Computed values

1. ordered Ga0.5Al0.5Sb in #26: LDA formation energy -0.2 eV per atom
2. ordered Sr1.5Ca0.5PbSnO6 in #1: PBEsol formation energy -2.1 eV per atom
3. Hf2TiSe4Te2 in #12: optB86b-vdW (remark: doubtful: it includes the strain energy of another functional's geometry) formation energy -1.1 eV per atom
4. LiTlS in #156: MACE-MPA-0 (machine-learned potential) formation energy -0.8 eV per atom
5. SiPtO4 in #65: PBEsol formation energy -1.6 eV per atom
6. NaCd2GaO4 in I-42m: RPA@r²SCAN formation energy -1.6 eV per atom
7. ZrMoW2N2 in #38: HSE06 formation energy -0.4 eV per atom
8. Sc2InN3 in C2/m: PET-OMAD-S (machine-learned potential) formation energy -1.3 eV per atom
9. Ti3Pd in #139: optB88-vdW (remark: doubtful: it includes the strain energy of another functional's geometry) formation energy -0.3 eV per atom
10. Re3S3Se2Te in #8: r²SCAN+rVV10 formation energy -0.3 eV per atom
11. ordered InAs0.4Sb0.6 in #119: PBEsol formation energy -0.1 eV per atom
12. BaBeGeO4 in Cm: HSE06 formation energy -2.6 eV per atom
13. KAgZrF6 in #149: PET-MAD-S 1.6 (machine-learned potential) formation energy -3.2 eV per atom
14. LaScPd2 in #123: LDA (remark: doubtful: it includes the strain energy of another functional's geometry) formation energy -0.8 eV per atom
15. WTaAl6 in #12: PET-OMAD-S (machine-learned potential) formation energy -0.2 eV per atom
16. Cu3Si in #47: MACE-MPA-0 (machine-learned potential) formation energy 0.0 eV per atom [measured: Cu3Si (phase not stated): formation enthalpy -0.0352 eV/atom]
17. HfAgSi in #187: rev-vdW-DF2 formation energy -0.2 eV per atom
18. Ag2ZnCl4 in I-4: r²SCAN+D4 formation energy -1.0 eV per atom
19. B5P3AsSb in #160: PBEsol formation energy -0.1 eV per atom
20. CaPbF6 in #148: SevenNet-l3i5 (machine-learned potential) formation energy -2.6 eV per atom
21. CrSi2-type TaGe2: PBEsol formation energy -0.3 eV per atom
22. SrLi2GeS2Se2 in #5: r²SCAN formation energy -1.4 eV per atom
23. LiBrF6 in #166: AM05 (remark: doubtful: it includes the strain energy of another functional's geometry) formation energy -1.4 eV per atom
24. ordered Sn0.4Ge0.6 in #44: r²SCAN+rVV10 formation energy 0.1 eV per atom